Calculated properties

Calculations on a neutral missing Cl atom (VCl) in a sheet of CoAlCl₆ (32 atoms per supercell) with HISS (remark: doubtful: the cells may be in different spin or electronic states, so their differences needn't come from the stated change) yield a theoretical maximum bandgap in the neighbourhood of the Fermi energy of 1.217 eV, a theoretical energy separation between the highest filled and lowest empty states of 1.217 eV, a total magnetization of the cell of 13 Bohr magnetons and a max. atomic spin moment m_s of 3.111 Bohr magnetons.

Calculations on the (010) surface of KCNS (space group Pbcm) (13.1 Å film) with DFT (PBEsol) yield an E_surf of 0.18 J/m2.

Calculations on the (11-20) surface of Sc2BiTe (space group R-3m) (6.2 Å film) with DFT-LDA yield a density of states within about 0.2 eV of the Fermi energy of 0.611 states/eV per atom.

With r2SCAN+rVV10, we obtain for As on the Al site (AsAl) (3-fold site) in NiAl₃ (space group No. 62) (1 out of 24) (remark: doubtful: it includes the strain energy of another functional's geometry) a substitution energy of 0.84 eV.

Calculations on Cu on the Mo site (CuMo) in Mo₂C (space group No. 162) (1 out of 18) with r2SCAN meta-GGA yield a unit-cell edge length a of 5.201 Å, a length of lattice vector c of 4.754 Å, an avg. dopant–NN distance (3 neighbors) of 2.095 Å and a ΔV_atom/V_atom of -0.564 %.

With DFT (PBEsol), we obtain for Ba₂Pt₄InSn (space group No. 164) a lowest zone-centre optic mode frequency (negative when imaginary) of 25.37 cm⁻¹.

Calculations on ordered Ba₀.₇₅Sr₀.₂₅O (space group No. 38) with WC (remark: doubtful: it includes the strain energy of another functional's geometry) yield a formation energy of -2.52 eV/atom.

In the lab, bulk La2O3 (P-3m1) shows a band gap of 6.0 eV (indirect, approximate). Calculations on the (0001) surface of La2O3 (space group R-3c) (7.7 Å film) with HISS+SOC yield a theoretical band gap of 3.75 eV.

With HSE06 hybrid DFT, we obtain for Mg₃HfTiMnN₆ (space group No. 5) a theoretical band gap of 1.52 eV.

With PET-OMat-S (machine-learned potential), we obtain for the (101) La₂PdGa₁₀ surface (space group No. 139) (4.3 Å slab) an E_surf of 0.81 J/m2.

Calculations on SrLaIr₂Ge₄ (space group No. 38) with PET-OMAD-S (machine-learned potential) yield a Voigt–Reuss–Hill shear modulus of 27.78 GPa, a Hill-averaged Young's modulus of 75.90 GPa, a Poisson's ratio (Hill) of 0.366, a longitudinal sound speed in the polycrystalline material of 3.812 km/s, a polycrystalline transverse sound velocity of 1.752 km/s and a Debye temperature from elastic constants of 214.1 K.

With r2SCAN meta-GGA, we obtain for Ta₃MoIr₈Co₄ (space group No. 8) a ρ of 18.12 g cm⁻³, a mean nearest-neighbour distance of 2.612 Å, a unit-cell edge length a of 10.85 Å, a unit-cell edge length b of 8.700 Å, a length of lattice vector c of 5.395 Å and a conventional-cell β of 119.8 degrees.

Calculations on In₂CS (space group No. 115) with AFQMC yield a cohesive energy E_c of 3.880 eV/atom.

Calculations on the (11-20) delafossite ScCuO₂ surface (space group No. 166) (6.4 Å slab) with vdW-DF3-opt2 (remark: doubtful: it includes the strain energy of another functional's geometry) yield an E_surf of 1.19 J/m2.

With r2SCAN-L, we obtain for Na on the Ca site (NaCa) in CaPt₄Si₂ (space group No. 136) (1 out of 4) a density of states within about 0.4 eV of the Fermi energy of 0.417 states/eV per atom.

With r2SCAN meta-GGA, we obtain for the (10-10) Sc₃PtGa₅ surface (space group No. 189) (22.9 Å slab) a density of states within about 0.2 eV of the Fermi energy of 0.337 states/eV per atom.

With r2SCAN+D3(BJ), we obtain for I substituting for S (site 4 of 5) in Hf2Sn2S5Se3 (space group P3m1) (1 in 15) a unit-cell edge length a of 3.717 Å, a length of lattice vector c of 24.62 Å, an avg. dopant–NN distance (3 neighbors) of 3.031 Å and a ΔV_atom/V_atom of 3.226 %.

Calculations on Ge on the Ga site (GeGa) in AgCd₂GaTe₄ (space group No. 121) (1 out of 4) with HSE06 hybrid DFT yield a substitution energy of 1.68 eV.

Calculations on Lu on the Te site (LuTe) (3-fold site) in GeAs₂Te₄ (space group No. 166) (1 out of 16) with SCAN+rVV10 yield a theoretical energy separation between the highest filled and lowest empty states of 0.000 eV.

With r2SCAN meta-GGA, we obtain for the (110) ordered PdIn₀.₅Al₀.₅ surface (space group No. 123) (13.0 Å slab) an E_surf of 1.09 J/m2.

With HSE03, we obtain for YScTa2Ir4Sb2P2 (space group Pm) a theoretical band gap of 1.01 eV.

With r2SCAN meta-GGA, we obtain for V₈W (space group No. 139) a unit-cell edge length a of 9.015 Å and a length of lattice vector c of 3.000 Å.

Calculations on Ca₂Mg₄Zn (space group No. 166) with PET-MAD-S 1.6 (machine-learned potential) yield a C11 of 62.67 GPa, a C12 of 15.80 GPa, a C13 of 16.44 GPa, a C33 of 56.82 GPa and a C44 of -3.14 GPa.

With HSE06 hybrid DFT, we obtain for the (110) surface of CaBi2O4 (space group C2/m) (13.3 Å film) a mean nearest-neighbour distance of 2.118 Å, a z_max − z_min of the slab's atomic positions of 12.15 Å and a min. internuclear distance of 2.013 Å.